Simulation summary

formula; space group; case; functional; γ_surf [J m⁻²]
PbAs2O6; P-31m; (11-22) surface; r2SCAN; 0.56